Computed values

* rhombohedral AlCr$_{3}$ZnMnSe$_{8}$ in #160: HSE12 (remark: doubtful: it includes the strain energy of another functional's geometry) energy of mixing from Mn2Cr3AlSe8 and Zn2Cr3AlSe8 in the R-3m structure 1.764 meV/atom